First-principles data

Crystal & Space group & Method & Enthalpy of formation [eV per atom] \\
\hline
HoSI & Pmmn & r²SCAN+rVV10 & -2.08 \\